Simulation summary

At the HSE06 hybrid DFT level, insoluble anhydrite (CaO<sub>4</sub>S) shows a calculated minimum direct band gap of 8.60 eV.

According to HSE06 hybrid DFT, rhombohedral ordered Ba<sub>0.5</sub>Ca<sub>0.5</sub>ZrO<sub>3</sub> in R32 has a calculated minimum direct band gap of 5.26 eV.

According to HSE06 hybrid DFT, tetragonal AgAs<sub>2</sub>LiMn<sub>2</sub> in P4<sub>2</sub>22 has a calculated minimum direct band gap of 1.28 eV and a mass density of 5.34 g/cc.

At the HSE06 hybrid DFT level, rhombohedral Ac<sub>3</sub>ScTe<sub>6</sub> in R-3c shows a calculated minimum direct band gap of 1.51 eV.

According to HSE06 hybrid DFT, rhombohedral ordered Sc<sub>0.5</sub>Al<sub>0.5</sub>N in R-3m has a calculated minimum direct band gap of 3.88 eV.

At the r²SCAN+U level, rhombohedral Co<sub>2</sub>Cs<sub>2</sub>O<sub>5</sub> in R-3m shows a calculated minimum direct band gap of 1.69 eV.

At the HSE06 hybrid DFT level, dolomite-type Mg<sub>0.5</sub>Cd<sub>0.5</sub>CO<sub>3</sub> in R-3 shows a calculated minimum direct band gap of 6.47 eV, a mass density of 4.10 g/cc and a formation energy ΔE<sub>cp</sub> relative to the most competing phases of -5 meV per atom.

According to HSE06 hybrid DFT, triclinic Bi<sub>3</sub>F<sub>2</sub>HO<sub>4</sub> in P1 has a calculated minimum direct band gap of 4.34 eV.

At the HSEsol level, triclinic Br<sub>4</sub>I<sub>2</sub>LiNb in P1 shows a calculated minimum direct band gap of 1.67 eV, a mass density of 4.39 g/cc and a formation energy ΔE<sub>cp</sub> relative to the most competing phases of 19 meV per atom.

According to r2SCAN meta-GGA, Na2TiMoO6 in R3 has a calculated minimum direct band gap of 2.52 eV.

According to r²SCAN+U+rVV10, CoBrCl in I212121 has a calculated minimum direct band gap of 3.15 eV.

At the HSE06 hybrid DFT level, orthorhombic MgO<sub>4</sub>TiZn in Imma shows a calculated minimum direct band gap of 3.90 eV.